Calculated properties

SrNiSi3 (I4mm)
functional: r2SCAN, harmonic
max. phonon freq. (r2SCAN): 352 cm⁻¹
minimum r2SCAN phonon frequency at cell-doubling zone-boundary points (negative if imaginary): 107 cm⁻¹
band-edge frequency ratio f_upper/f_lower of the first phononic bandgap calculated with r2SCAN (1 if no gap exists): 1.04
CV per unit volume at 298 K (r²SCAN, harmonic): 2.196 MJ/(m³·K)

tetragonal Ta₄GaSi(332) slab (I422, No. 97)
functional: DFT (r2SCAN)
γ_surf: 2.67 J/m2